DFT results

r²SCAN predicts that EuGa2 (P6/mmm) has a Eu 5d projected DOS at the Fermi level (states/eV per Eu atom) of 0.48, a Eu 4f projected DOS at the Fermi level (states/eV per Eu atom) of 1.63, a Ga 4s projected DOS at the Fermi level (states/eV per Ga atom) of 0.007 and a Ga 4p projected DOS at the Fermi level (states/eV per Ga atom) of 0.34.

r²SCAN gives Pd3Au4Bi intermetallic (#139) an avg. Im ε_inter for λ from 800 to 2500 nm of 51.